HSE06 run on c-Si, Sn-Pt pair (Sn_Si–Pt_Si) finished: (+/2+) double donor level above the valence band = 0.06 eV, (+/2+) double donor level below the conduction band = 1.09 eV, (0/+) donor level above the valence band = 0.36 eV, (0/+) donor level below the conduction band = 0.78 eV, (−/0) acceptor level above the valence band = 0.99 eV, (−/0) acceptor level below the conduction band = 0.16 eV
r2SCAN run on bixbyite In2O3 (space group Ia-3, #206), F-F pair (F_i–F_i) (remark: F_i–F_i(0) can rearrange into a lower defect; F_i–F_i can rearrange into a lower defect) finished: (−/0) acceptor level above the valence band = 0.21 eV
r2SCAN+rVV10 with HSE06 band edges run on perovskite BaZrS3, missing S atom (V_S), 4c site (0.5, 0.25, 0.56) (remark: further charges may be stable) finished: (+/2+) double donor level above the valence band = 1.80 eV, (+/2+) double donor level below the conduction band = 0.00 eV, (0/+) donor level above the valence band = 1.81 eV, (0/+) donor level below the conduction band = 0.00 eV
PBE0 run on C-type Y2O3, Y-site Zn (Zn_Y) (remark: some electrons of Zn_Y(-3) may be the host's own) finished: (3−/−) transition level above the valence band = 5.73 eV